DFT results

adsorbate-free Cu (111) facet, surface Cu atom (bonded to 9 Cu, and to Hf of the adsorbate; 0.1 Å below the adsorbate-free surface's top heavy atom; one of 2 alike) beside intact adsorbed HfF4, surface coverage 1.14 nm⁻² by r²SCAN ΔSCF on r²SCAN+rVV10 geometries (remark: its lab check passed, but had no case like this) -> BE(Cu 2p3/2) relative to the Fermi edge with single-line experimental calibration 932.79 eV, Cu 2p3/2 binding energy shift relative to the substrate peak -0.01 eV, initial-state component of the Cu 2p3/2 binding energy shift with respect to the substrate line -0.04 eV, relaxation contribution to the Cu 2p3/2 chemical shift with respect to the substrate peak 0.03 eV